Crystal & Symmetry & Case & Method & Remark & Result \\
\hline
the reaction CH2CHCCH* → CH2CHCC* + H* on Al/Rh-terminated RhAl(110) & - & - & harmonic transition-state theory on RPBE//rev-vdW-DF2 & - & log10 k$_{fwd}$ (s⁻¹) at 200 °C 5.3; log10 k$_{fwd}$ (s⁻¹) at 300 °C 6.9; log10 k$_{fwd}$ (s⁻¹) at 400 °C 8.1; base-10 logarithm of the per-site reverse rate constant in s⁻¹ at 300 °C and unit coverages 6.8; log10 of the reactive sticking coefficient at 300 °C -1.9 \\
RhSi & Pnma & (100) top surface, current in that plane and perpendicular to [010], single crystal with fully diffuse surfaces & r2SCAN + a Boltzmann size-effect model & not checked against measurements; its bulk resistivity comes from a calculation that missed its lab check & resistivity at 295 K for a film thickness of 5 nm 83.1 uOhm cm; resistivity at 295 K for a film thickness of 10 nm 75.5 uOhm cm; resistivity at 295 K for a film thickness of 20 nm 71.7 uOhm cm \\
gas-phase dissociation ZnMe(NEt2) → Zn(NEt2) + CH3 & - & - & B2GP-PLYP-D3(BJ)//ωB97X-D3(BJ) & not checked against measurements & bond dissociation energy at 0 K 3.21 eV \\
silicon dangling bond with two O back-bonds and one Si back-bond near the SiO$_2$/Si(001) interface (model no. 2) & - & 0.9 Å into the amorphous SiO2 from interface 1, total charge 0, reaction: Si-H → bare Si + H in a nearby bond & r²SCAN & one path at one site in one model; more than one step, with one saddle converged; only H's modes are counted, with one too many at the saddle; the same calculation in HSE06 missed its lab check & forward-barrier shift from zero-point motion with hydrogen -0.079 eV; ZPE correction to the forward barrier (D) -0.056 eV; ΔE$_{ZPE}$,rev (H) -0.071 eV; ΔE$_{ZPE}$,rev (D) -0.050 eV; zero-point energy correction to the reaction energy, with hydrogen -0.008 eV; reaction-energy shift from zero-point motion for ²H -0.006 eV \\
MoP (molybdenum phosphide) & P-6m2 & free-standing [10-10] nanowire (d = 0.92 nm), wire stoichiometry Mo$_{13}$P$_{13}$, 26 atoms in the 1D unit cell, temperature 300 K, axial current flow & PBEsol on rescaled r2SCAN geometries & not checked against measurements; functionals differ widely on its moments & ballistic conductance 3.26 G₀; ballistic conductance normalised to cross-sectional area 0.383 ×10¹⁵ S/m²; ballistic G/A as a fraction of the bulk value 0.617; conductivity relative to bulk at the same constant relaxation time 0.187 \\
non-resonant production of the fragment ion pair Rh⁻ + PH$_3$⁺ by electron impact on gaseous Rh(PH$_3$) & - & - & r2SCAN-D4//ωB97X-D3(BJ) & not checked against measurements; an atom's spin-orbit lowering may be too small & thermochemical onset at 0 K 10.56 eV \\
4H-SiC & P63mc & Ti on C's site, 4H polytype, hexagonal (h) C site, charge +2, Ti relaxed off the site, like an interstitial beside a vacancy, no free-carrier scattering, averaged over directions & HSE06 (partly with r2SCAN force constants) + T-matrix and Boltzmann transport & the same calculation in r2SCAN missed its lab check on dopants that give free carriers; the defect's scattering is probably a little low; from a small supercell, whose images affect the defect strongly & lattice heat conductivity for 1 × 10¹⁷ defects per cubic centimetre at room temperature 469 W/m-K; lattice thermal conductivity at room temperature for a defect concentration of 1 × 10¹⁸ cm⁻³ 447 W/m-K; lattice heat conductivity for 1 × 10¹⁹ defects per cubic centimeter at room temperature 335 W/m-K; lattice heat conductivity for 1 × 10²⁰ defects per cubic centimetre at room temperature 165 W/m-K \\
amorphous Si$_3$N$_4$ with surface densities of 4.3 NH$_2$ and 4.3 NH per nm² & - & reaction N-H* + HfCp(NMe2)3 → N-Hf(C5H5)(NMe2)2* + HNMe2 (HfCp(NMe2)3 = (cyclopentadienyl)tris(dimethylamido)hafnium) at a full inhibitor layer of acetic acid (bound by AcOH + NH2* → C2H3O2* + NH3; 4.3 per nm²), less one molecule per cell,, 1.16 nm² periodic slab model & rev-vdW-DF2//r2SCAN+rVV10 & not checked against measurements; its edge-sharing tetrahedra may be unusually reactive; one patch of a glass that a learned potential made; the slab has a lower form & transition-state energy relative to the separated reactants 0.68 eV; activation energy from the adsorbed state 1.41 eV; shift of the transition-state energy by the inhibitor, inhibited less uninhibited surface, each at its best site 0.99 eV; ΔE$_{rxn}$ (separated reactants → adsorbed products) 0.18 eV; ΔE$_{rxn}$ (separated reactants → separated products) -0.67 eV \\
elementary step *Al(CH$_3$)$_3$ + *MoO$_2$I$_2$ → *Al(CH$_3$)$_3$I + *MoO$_2$I on the Mo(110) surface & - & - & RPBE//rev-vdW-DF2 & close to its periodic image, so may depend on the cell's size; only an estimate, as no saddle converged & E$_a$ relative to separately adsorbed reactants 1.37 eV \\
amorphous oxide with a metal composition of In:Ga:Zn = 1:4:1 & - & Ga atom (bonded to 4 O; 3.38 Å from the defect) at an O vacancy holding one H (charge +1; as H on metal; the missing O was bonded to 1 In and 2 Ga; nearest metals Zn at 2.0 Å, In at 2.3 Å, Ga at 2.7 Å, Ga at 3.1 Å and Ga at 3.4 Å) & r²SCAN & not checked against measurements; a learned potential made the glass; includes a lasting rearrangement of the glass; without the cell's charged background, about 0.2 eV higher per unit of positive charge; with the core hole its sign may differ & initial-state contribution to the Ga 1s binding energy shift from the average over Ga atoms in the defect-free film 0.30 eV; initial-state Ga 1s core-level shift (CLS) from the same atom's binding energy in the pristine structure 0.00 eV \\
+2 charged peroxide defect (self-trapped holes) in amorphous indium gallium zinc oxide (In:Ga:Zn = 1:1:4) & - & within a few Å of a VBM O site (initial bond lengths: O–Zn 1.86 and 1.89 Å, O–In 1.97 Å), E$_F$ = E$_{CBM}$, vs. pristine film & HSE06 & a learned potential made the glass; not checked against measurements, and a related check on crystals missed; one site in one model & formation energy in charge state +2 4.06 eV \\
gas-phase reaction H2O + Si(NH2)4 → NH3 + Si(OH)(NH2)3 & - & second reactant: a molecular model of an amino group; surface modeled: silicon nitride & ωB97M-V//ωB97X-D3(BJ) & not checked against measurements & enthalpy change from reactants to products at 298 K -44.4 kJ/mol; molar Gibbs energy change on reaction at 100 °C and a pressure of 1 bar -52.2 kJ/mol; molar Gibbs energy change on reaction at 200 °C and a pressure of 1 bar -54.2 kJ/mol; molar Gibbs energy change on reaction at 300 °C and a pressure of 1 bar -56.1 kJ/mol; molar Gibbs energy change on reaction at 400 °C and a pressure of 1 bar -57.9 kJ/mol \\
p(2×2)-reconstructed clean Si(100) with buckled dimers & - & one impact of a neutral 5 eV Cl atom, incident at 90° to the surface plane, undeflected path 1.79 and 0.84 Å from Si atoms at the top and 1.4 Å below it, respectively, target temperature 0 K, depth increasing inward from the highest host atom & r2SCAN molecular dynamics & one trajectory, not a mean & projectile kinetic energy at 1.3 fs 5.77 eV; projectile kinetic energy at 12.4 fs 6.26 eV; projectile kinetic energy at 22.9 fs 7.07 eV; projectile kinetic energy at 32.8 fs 7.65 eV; projectile kinetic energy at 43.2 fs 4.68 eV; projectile kinetic energy at 45 fs 4.02 eV \\
the gas-phase reaction Zn(OEt)2 + NH3 → Zn(NH2)(OEt) + EtOH & - & - & r2SCAN-D4//PBE0-D3(BJ) & not checked against measurements; the saddle lies below the separated products; the reactants first form a complex; the barrier from the reactants' complex may be much higher & H$_{TS}$ − ΣH(separated reactants) at 298 K, one step -12.3 kJ/mol \\
the reaction CNH* → NH* + C* on Ni/Si-terminated NiSi(010) (axes b < a < c) & - & - & rev-vdW-DF2 & this method missed its lab check & energy barrier for the surface reaction from the adsorbed initial state 1.09 eV \\
OH-terminated amorphous HfO$_2$ (6.7 OH nm⁻²) & - & reaction HfCp2Cl2 → Hf(C5H5)2Cl* + Cl* (HfCp2Cl2 = dichlorobis(cyclopentadienyl)hafnium), surface cell area 1.19 nm², p = 10 Pa & transition-state theory on r2SCAN+rVV10 & this method missed its lab check on sticking probabilities; a lower path may exist; one patch of a glass that a learned potential made & log10 of the prefactor of the reaction from the adsorbed state in s⁻¹ at 250 °C 11.7; log10(k/s⁻¹) from the adsorbed state at 250 °C 6.2 \\
bare Ru(0001) surface & - & C atom (in C4H10AlO; bonded to H, O and 2 C) of reacted AlMe2(OiPr) (split into C4H10AlO (on Ru) and CH3 (on Ru)), at a coverage of 0.99/nm² & r2SCAN ΔSCF on r2SCAN+rVV10 geometries & its lab check passed, but had no case like this; other products may be lower & Fermi-referenced C 1s XPS binding energy calibrated to a single measured peak 285.97 eV \\
gas-phase abstraction reaction of Cl atoms with SiH$_2$Cl$_2$ to give SiHCl$_2$ and HCl & - & - & PW6B95-D3(BJ)//ωB97X-D3(BJ) & - & enthalpy change from reactants to products at 298 K -53.4 kJ/mol \\
α-quartz SiO2 & P3221 & C on Si's site next to C on Si's site, charge +1, spin 1/2, about C1 symmetry & r2SCAN on HSE06 geometries & - & combined contribution of all carbon atoms to the net spin magnetisation 0.00 electrons; combined contribution of all oxygen atoms to the net spin magnetisation 1.00 electrons; combined contribution of all silicon atoms to the net spin magnetisation 0.00 electrons \\
TiAl & P4/mmm & interstitial F, most stable site, F next to 1 Al and 4 Ti, F taken from F2 gas & r²SCAN & not checked against measurements; run without spin, though r2SCAN would give the crystal moments & heat of solution without zero-point correction -2.07 eV; zero-point-corrected energy of solution ΔE$_{sol}$ -2.03 eV \\
gas-phase dissociation MoO2Cl(NEtMe)⁺ → MoO2(NEtMe) + Cl⁺ & - & - & ωB97M-V//ωB97X-D3(BJ) & not checked against measurements; the ion is at best metastable & fragmentation energy at 0 K 8.32 eV \\
Ga + Pd system (two neutral atoms in free space) & - & collision: head-on, energy: CM frame, electronic state: lowest found & scalar-relativistic ωB97M-V & not checked against measurements & r$_{min}$(E = 1 eV) 1.798 angstrom; r$_{min}$(E = 3 eV) 1.710 angstrom; r$_{min}$(E = 10 eV) 1.546 angstrom; r$_{min}$(E = 30 eV) 1.344 angstrom; r$_{min}$(E = 100 eV) 1.098 angstrom; r$_{min}$(E = 300 eV) 0.857 angstrom \\
Mg at the Mo(110)/β-Si$_3$N$_4$(0001) coincidence interface & - & areal solute density 1/1.05 nm⁻², commensurate 15:2 surface cells, θ = 19.5°, ε(Si$_3$N$_4$) = 3.6%, 1.5% & RPBE & the same calculation in r2SCAN missed its lab check; an idealized interface, with no sites tried inside the Si3N4; the fracture surfaces are metastable; includes a transfer of charge that parted faces wouldn't have & change in Griffith work of interfacial separation per solute atom (Rice-Wang, negative if embrittling), solute on the Si$_3$N$_4$ fracture surface -1.41 eV \\
gas-phase reaction SiF3(NEt2) → SiF3(NHEt) + C2H4 & - & - & CCSD(T)//PBE0-D3(BJ) & not checked against measurements & one-step enthalpy of the transition state relative to the reactants at 298 K 311.1 kJ/mol \\